Computed values

At the PBE0 level, LiTl$_2$InF$_6$ (Fm$\bar{3}$m, #225) shows a cell volume per atom of 15.3 Å³/atom. At the r2SCAN level, CoRu$_4$Al$_5$ (P4/mmm, #123) shows a cell volume per atom of 12.9 Å³/atom.